Calculated properties

| formula | case | functional | shortest adsorbate–surface C–Ru distance (C of the adsorbate, Ru of the surface) [Å] | vertical position of the precursor's Co atom relative to the topmost non-hydrogen atom of the unperturbed layer, positive above [Å] | net Bader charge on the adsorbed molecule [e] |
|---|---|---|---|---|---|
| bare Ru(0001) slab | bis(cyclopentadienyl)cobalt adsorbed on a full inhibitor layer of (dimethylamino)trimethylsilane (bound by SiMe3(NMe2) → SiC5H14N* + ½ H2; 1.9 per nm²), less one molecule per cell,, simulation cell cross-section 1.57 nm² | r2SCAN+rVV10 | 2.24 | -0.6 | -0.28 |